1. rhombohedral Zr3Ta2C5 (R-3m, No. 166): PBEsol+DMFT at 600 K with a fixed double counting, paramagnetic DMFT gap in the paramagnetic phase 0.0 eV, m*/m_DFT from DMFT 1.02, coefficient of the T-linear electronic heat capacity per formula unit in DMFT 6.4 mJ/(mol K²), DMFT local moment μ_loc (instantaneous) 1.605 Bohr magnetons, DMFT persistent local moment 0.00 Bohr magnetons
2. hexagonal DyNiZn (P-62m, No. 189): PBEsol+DMFT at 600 K with a fixed double counting, paramagnetic (remark: 4f levels left out; 4f moments left out) DMFT gap in the paramagnetic phase 0.0 eV, m*/m_DFT from DMFT 1.08, coefficient of the T-linear electronic heat capacity per formula unit in DMFT 5.7 mJ/(mol K²), largest DMFT instantaneous on-site magnetic moment (z component) 0.98 Bohr magnetons, largest long-time local moment (z component, paramagnetic DMFT) 0.05 Bohr magnetons
3. hexagonal ZrMn6Ga2Sn4 (P6/mmm, No. 191), double counting: fixed, bands: r2scan, kelvin: 600: r2SCAN+DMFT at 600 K with a fixed double counting, paramagnetic DMFT gap in the paramagnetic phase 0.0 eV, largest long-time local moment (z component, paramagnetic DMFT) 2.79 Bohr magnetons, largest DMFT instantaneous on-site magnetic moment (z component) 3.18 Bohr magnetons
4. orthorhombic Mn2ZnN (Cmcm, No. 63), u: 6.8, double counting: fixed, bands: pbesol, kelvin: 600: PBEsol+DMFT at 600 K with U = 6.8 eV and a fixed double counting, paramagnetic DMFT gap in the paramagnetic phase 0.0 eV, largest long-time local moment (z component, paramagnetic DMFT) 3.01 Bohr magnetons, largest DMFT instantaneous on-site magnetic moment (z component) 3.33 Bohr magnetons
5. orthorhombic Ti2VO4 (Fdd2, No. 43), u: 7.0, double counting: following, bands: r2scan, kelvin: 600: r2SCAN+DMFT at 600 K with U = 7 eV, paramagnetic DMFT gap in the paramagnetic phase 0.0 eV, largest long-time local moment (z component, paramagnetic DMFT) 2.44 Bohr magnetons, largest DMFT instantaneous on-site magnetic moment (z component) 2.66 Bohr magnetons
6. tetragonal Sc5Ni2Bi (I4/mcm, No. 140): PBEsol+DMFT at 600 K with a fixed double counting, paramagnetic DMFT gap in the paramagnetic phase 0.0 eV, m*/m_DFT from DMFT 1.02, coefficient of the T-linear electronic heat capacity per formula unit in DMFT 28.3 mJ/(mol K²), largest DMFT instantaneous on-site magnetic moment (z component) 1.02 Bohr magnetons, largest long-time local moment (z component, paramagnetic DMFT) 0.04 Bohr magnetons
7. inverse Heusler Fe2CoSi: r2SCAN+DMFT at 600 K with a fixed double counting, paramagnetic DMFT gap in the paramagnetic phase 0.0 eV, largest DMFT instantaneous on-site magnetic moment (z component) 2.61 Bohr magnetons, largest long-time local moment (z component, paramagnetic DMFT) 2.30 Bohr magnetons
8. tetragonal Fe4Al3 (I4/mmm, No. 139): r2SCAN+DMFT at 600 K with a fixed double counting, paramagnetic DMFT gap in the paramagnetic phase 0.0 eV, largest DMFT instantaneous on-site magnetic moment (z component) 2.13 Bohr magnetons, DMFT persistent local moment 1.41 Bohr magnetons
9. C14 TiZn2: r2SCAN+DMFT at 600 K with a fixed double counting, paramagnetic DMFT gap in the paramagnetic phase 0.0 eV, DMFT local moment μ_loc (instantaneous) 1.789 Bohr magnetons
10. orthorhombic ZrMnSi2 (Immm, No. 71), u: 7.0, double counting: fixed, bands: r2scan, kelvin: 600: r2SCAN+DMFT at 600 K with U = 7 eV and a fixed double counting, paramagnetic DMFT gap in the paramagnetic phase 0.0 eV, largest long-time local moment (z component, paramagnetic DMFT) 1.10 Bohr magnetons, largest DMFT instantaneous on-site magnetic moment (z component) 2.17 Bohr magnetons
11. cubic Co21In2B6 (Fm-3m, No. 225): r2SCAN+DMFT at 600 K with a fixed double counting, paramagnetic DMFT gap in the paramagnetic phase 0.0 eV, largest DMFT instantaneous on-site magnetic moment (z component) 1.58 Bohr magnetons, largest long-time local moment (z component, paramagnetic DMFT) 0.53 Bohr magnetons
12. tetragonal YMnB (P4/nmm, No. 129): PBEsol+DMFT at 600 K with a fixed double counting, paramagnetic DMFT gap in the paramagnetic phase 0.0 eV, m*/m_DFT from DMFT 2.10, coefficient of the T-linear electronic heat capacity per formula unit in DMFT 23.3 mJ/(mol K²), largest DMFT instantaneous on-site magnetic moment (z component) 2.23 Bohr magnetons, largest long-time local moment (z component, paramagnetic DMFT) 1.20 Bohr magnetons